r2SCAN run on AgAu₃Cu₂Sn₂ [Pm], neutral missing silver atom (v(Ag)), supercell size: 32 atoms finished: avg. 1NN radial relaxation around the defect (+ outward, − inward) = -0.123 angstrom, max. displacement of host atoms = 0.347 angstrom
r2SCAN run on PdNi3GeSi3 [Pm], neutral Ge vacancy, 32-atom cell finished: avg. 1NN radial relaxation around the defect (+ outward, − inward) = -0.017 angstrom, max. displacement of host atoms = 0.141 angstrom
PBEsol run on magnesium telluride [Imm2], neutral missing tellurium atom (v(Te)), 32-atom supercell at +0.5% (110) epitaxial strain finished: avg. 1NN radial relaxation around the defect (+ outward, − inward) = -0.392 angstrom, max. displacement of host atoms = 0.418 angstrom
r2SCAN run on ordered Sn₀.₇₅Ge₀.₂₅O₂ [Pmmm], neutral missing oxygen atom (v(O)) (site 4 of 4), supercell size: 24 atoms finished: avg. 1NN radial relaxation around the defect (+ outward, − inward) = -0.053 angstrom, max. displacement of host atoms = 0.131 angstrom